YScLu4Ta2O14 (C2/m) by r2SCAN → mean separation ⟨d⟩ between yttrium and its 8 closest neighbors 2.462 Å, mean separation ⟨d⟩ between scandium and its 8 closest neighbors 2.392 Å
fergusonite YTaO4 (C2/c, monoclinic) by HSE06 → mean separation ⟨d⟩ between yttrium and its 8 closest neighbors 2.361 Å